First-principles data

r²SCAN predicts that Ca3BiO6 (R-3) has an electrons per atom (filled shells, Bi 6s) of 0.9, a band centre from the Fermi level (filled shells, Bi 6s) of -7.88 eV, an electrons per atom (filled shells, Bi 6p) of 1.1, a band centre from the Fermi level (filled shells, Bi 6p) of -3.25 eV, an electrons per atom (filled shells, O 2p) of 5.1 and a band centre from the Fermi level (filled shells, O 2p) of -1.26 eV.